Q: What does transition-state theory on PBE0-D3(BJ) give for the gas-phase reaction Al(Me-amd)3 + H2O → Al(OH)(Me-amd)2 + HMe-amd (Me-amd: N,N'-dimethylacetamidinato) (remark: not checked against measurements; the saddle lies below the separated products; the reactants first form a complex; the barrier from the reactants' complex may be much higher)?
A: The log10 of the rate per molecule in s⁻¹ under 100 Pa of the co-reactant (200 °C) is 3.9, the log10 of the rate per molecule in s⁻¹ under 100 Pa of the co-reactant (300 °C) is 3.5 and the log10 of the rate per molecule in s⁻¹ under 100 Pa of the co-reactant (400 °C) is 3.2.

Task: estimate the RPBE on r2SCAN geometries result for Bi on N's site in V2N (P-31m) (the lowest of the inequivalent sites, rich limits set by the pure elements or spontaneous vacancies, ignoring other compounds) (remark: not checked against measurements).
Answer: solution energy (V-rich, Bi from bulk Bi) 7.57 eV and solution energy (N-rich, Bi from bulk Bi) 10.12 eV

Q: What does HSE06 on r2SCAN geometries give for an O atom (bonded to 2 In, 1 Ga and 1 Zn; to 1 In, 2 Ga and 1 Zn without the defect; 1.94 Å from the defect) at an O vacancy (charge +2; the missing O was bonded to 2 In and 1 Ga; nearest metals In at 1.7 Å, Ga at 2.1 Å, In at 2.5 Å, Ga at 2.8 Å and Zn at 3.0 Å) in amorphous oxide with a metal composition of In:Ga:Zn = 2:3:1 (remark: such values missed their lab check; a learned potential made the glass; includes a lasting rearrangement of the glass)?
A: The quadrupole coupling C_Q of ¹⁷O is 4.05 MHz.

Task: estimate the optB88-vdW on rev-vdW-DF2 geometries result for an ordered monolayer of the thiol C4H10S (R-SH → RS* + H*, R = butyl, H* on a surface anion) on unmodified RuO2 (110) surface (3.4 molecules per nm², 2 per cell) (remark: not checked against measurements; r2SCAN+rVV10's magnetism here may be an artefact; without spin, though the layer may be magnetic).
Answer: reaction energy per molecule (from the uncoated surface and the gas, negative if favourable) -2.50 eV

Task: estimate the RPBE on r2SCAN geometries result for Pd dissolved in ZrB2 (#191) (rich limits set by the pure elements or spontaneous vacancies, ignoring other compounds) (remark: not checked against measurements; may not be converged with the cell's size; this route is in doubt).
Answer: equilibrium activation energy of diffusion as an interstitial, from its most stable site (Zr-rich) 8.32 eV and equilibrium activation energy of diffusion as an interstitial, from its most stable site (B-rich) 8.92 eV

Q: What does binary-encounter-Bethe (BEB) theory on G0W0 levels//ωB97X-D3(BJ) give for gaseous ScF (name: scandium monofluoride) (remark: not checked against measurements; spin-contaminated)?
A: The electron-impact ionization rate coefficient (Maxwellian electrons, kT = 2 eV) is 1.3e-15 m³/s, the electron-impact ionization rate coefficient (Maxwellian electrons, kT = 3 eV) is 5.4e-15 m³/s, the electron-impact ionization rate coefficient (Maxwellian electrons, kT = 5 eV) is 1.9e-14 m³/s and the electron-impact ionization rate coefficient (Maxwellian electrons, kT = 10 eV) is 6.2e-14 m³/s.

Task: estimate the rev-vdW-DF2//r2SCAN+rVV10 result for Ru(EtCp)2 adsorbed on hydroxylated β-Ga2O3(010), with 5.8 terminal OH and 5.8 bridging OH per nm² (coverage 0.73 per nm², intact) (remark: not checked against measurements).
Answer: adsorption energy (negative if bound) -0.87 eV

Q: What does r²SCAN give for an H-occupied O vacancy in amorphous Sn-Zn oxide with Sn:Zn = 1:1 (remark: a learned potential made the glass; not checked against measurements)?
A: The standard deviation over sites of the reaction energy per H of filling the vacancy from H2 gas (charge 0 when empty and +1 when filled, Fermi level at the conduction band minimum) is 0.41 eV and the standard deviation over sites of the reaction energy per H of filling the vacancy from H2 gas (charge +2 when empty and +1 when filled, Fermi level at the conduction band minimum) is 0.33 eV.